Calculated properties

Ti6CuTe2, (10-10) film, about 12 Å thick (on the ordered crystal's own axes), with Zr for the outermost Ti
functional: PBEsol
calculated bandgap: 0.00 eV